Simulation summary

## cobalt zirconium silicide (Co2ZrSi2) (space group Fmmm), neutral missing Si atom (v_Si), under -1% of biaxial strain in the (110) plane (on the ordered crystal's own axes), 25-atom cell, from the pure elements
PBE results
formation energy E_f: 3.37 eV

## zirconium pentatelluride (space group Cmcm), two-dimensional (2D) nanosheet, 2 layers
LDA results
work function φ: 4.64 eV

## indium scandium aluminum nitride (In4ScAlN6) (space group Cm)
HSEsol results
calculated band gap: 1.62 eV

## Na3SbSeS3 (space group R3m), Ti substituting for Sb, 1 in 4
MACE-MPA-0 (machine-learned potential) results
remark: doubtful: it relaxed to a cell whose proportions differ from the given one's by over 8%
energy of substitution: -2.52 eV